Computed values

r²SCAN gives magnesium zinc scandium oxide (MgZn$_{2}$Sc$_{2}$O$_{6}$) (R3m, no. 160) a static dielectric constant κ of 13.8.